Computed values

Calculations on tris(acetylacetonato)ruthenium adsorbed on a full inhibitor layer of bis(dimethylamino)dimethylsilane (bound by SiMe2(NMe2)2 + H* → SiC4H12N* + C2H7N; 2.1 per nm²) on amorphous SiO2 with 4.1×10¹⁴ OH/cm² (1.45 nm² surface unit cell, gas-phase pressure of 10 Pa) with transition-state theory on optB88-vdW//r2SCAN+rVV10 (remark: not checked against measurements; crowded by its periodic images; one patch of a glass that a learned potential made; the slab has a lower form; with estimated vibrations) yield a log10 of the equilibrium fractional coverage by the intact molecule, ignoring reactions (250 °C) of -4.6.

With transition-state theory on r2SCAN+rVV10, we obtain for (cyclopentadienyl)tris(dimethylamido)hafnium adsorbed on a full inhibitor layer of butylphosphonic acid (bound by BuPO3H2 → PC4H10O3* + ½ H2; 5.4 per nm²), less one molecule per cell, on clean W(110) surface (1.48 nm² surface unit cell, gas-phase pressure of 10 Pa) (remark: not checked against measurements; the reference layer relaxed to a lower form; with estimated vibrations) a log10 of the equilibrium fractional coverage by the intact molecule, ignoring reactions (250 °C) of -10.1.

With transition-state theory on optB88-vdW//r2SCAN+rVV10, we obtain for (2,4-dimethylpentadienyl)(ethylcyclopentadienyl)ruthenium adsorbed on a full inhibitor layer of butanal (bound by butanal → C4H7O* + ½ H2; 3.8 per nm²), less one molecule per cell, on bare Ru(0001) (1.57 nm² cell, gas at 10 Pa) (remark: not checked against measurements; with estimated vibrations) a log10 of the equilibrium fractional coverage by the intact molecule, ignoring reactions (250 °C) of -6.5.

Calculations on MoO2Cl2 adsorbed on a full inhibitor layer of (diethylamino)trimethylsilane (bound by SiMe3(NEt2) → C4H10N* + SiC3H9*; 1.3 per nm²), less one molecule per cell, on clean Mo(110) surface (1.54 nm² surface unit cell, gas-phase pressure of 10 Pa) with transition-state theory on rev-vdW-DF2//r2SCAN+rVV10 (remark: not checked against measurements; with estimated vibrations) yield a log10 of the equilibrium fractional coverage by the intact molecule, ignoring reactions (400 °C) of 0.0.